Simulation summary

Compound; Space group; Theory; Energy of mixing from TiO2 and SnO2 in the Pbcn structure [meV/atom]
Ti3Sn5O16; C2, #5; HSE06 hybrid DFT; 16.07